Simulation summary

Within r2SCAN+rVV10 with the gap of HSE06, with independent particles, Pb3GeS4 [Pmn2_1] is found to have a film's extinction coefficient k at 193 nm of 2.00 and a film's refractive index n at 193 nm of 1.14.

Within HSE06, Au2GeO3 [P212121] (carriers: electrons) is found to have an electron mass in HSE06, in the lightest direction of 0.95 mₑ, an electron mass in HSE06, in the heaviest direction of 5.99 mₑ, an assured density-of-states mass of the electrons in HSE06 of 2.48 mₑ, a complexity factor of the electrons in HSE06 of 2.2, an assured complexity factor of the electrons in HSE06 of 2.2 and a least vertical distance from the electrons' band to the next, near its edge, in HSE06 of 0.01 eV.

HgBaS2 [Pmc2_1] (temperature: 100) was studied in Boltzmann equation in r2SCAN, where its mean lattice thermal conductivity at 100 K by the Boltzmann equation in r2SCAN equals 3.11 W/(m K), its lattice thermal conductivity in its worst direction at 100 K by the Boltzmann equation in r2SCAN equals 2.07 W/(m K), its ratio of the best direction's lattice thermal conductivity to the worst's at 100 K by the Boltzmann equation in r2SCAN equals 2.10, its mean width of the phonons, as a share of their frequency, at 100 K by the Boltzmann equation in r2SCAN equals 0.97 % and its share of the lattice thermal conductivity that is tunnelling between modes at 100 K by the Boltzmann equation in r2SCAN equals 1.87 %.

Within PBEsol, with the gap widened to HSE06's, HfSrN2 [P4/nmm] is found to have an electronic permittivity with the gap widened to HSE06's of 5.7 and a static permittivity with the gap widened to HSE06's of 26.4.

Within r2SCAN+rVV10, BiAcLi [P-6m2] is found to have a volume of 29.7 Å³/atom.

Within r2SCAN, the (100) surface of Ta8Mn [I4/mmm] (no spin) is found to have a work function of 3.90 eV.

the Mg2TeI2 (0001) surface [R-3m] was studied in r2SCAN+rVV10, where its ionization potential equals 5.77 eV.

Al3Cr [Pm-3m] was studied in r2SCAN, where its magnetic moment equals 0.73 μB/atom.